First-principles data

| Crystal | Symmetry | Functional | Result |
|---|---|---|---|
| La2CoIrO6 | P21/c | r²SCAN+U | valence band edge splitting ΔE_v between spin channels 0.02 eV; energy of the other spin channel's band edge above the conduction band minimum 2.40 eV |
| Co₂ZnC | R3m | r2SCAN meta-GGA | Co 3d PDOS per atom integrated over occupied states 7.8; cobalt 3d band centre (filled states only, Fermi level at zero) -1.92 eV; Zn 3d PDOS per atom integrated over occupied states 10; zinc 3d band centre (filled states only, Fermi level at zero) -7.29 eV; C 2p PDOS per atom integrated over occupied states 3.4; carbon 2p band centre (filled states only, Fermi level at zero) -5.73 eV |